Simulation summary

crystal & system & method & remark & result \\
\hline
C diffusion along the coincidence interface of Rh(111) with N-terminated WC-type TaN(0001) & matched at 16:13 surface cells, rotated by 13.9°, TaN strained by 1.5% and 1.5% & DFT (PBEsol) & the same calculation in r2SCAN missed its lab check; an idealized interface & diffusion barrier of interstitial C along [-101] 1.47 eV; diffusion barrier of interstitial C along [1-21] 1.47 eV \\
C diffusion along the coincidence interface of Ru(0001) with two sheets of graphene & matched at 13:16 surface cells, rotated by 13.9°, graphene strained by -1% and -1% & rev-vdW-DF2 & the same calculation in r2SCAN missed its lab check; an idealized interface & diffusion barrier of interstitial C along [2-1-10] 1.12 eV; diffusion barrier of interstitial C along [01-10] 1.12 eV \\
C diffusion along the Σ9 (111)/(-1-15)[1-10] asymmetric tilt grain boundary in fcc Cu & - & DFT (PBEsol) & the same calculation in r2SCAN missed its lab check; metastable, as the host can rebuild around the defect & diffusion barrier of interstitial C along [1-10] 0.44 eV; diffusion barrier of interstitial C along [11-2] 1.77 eV \\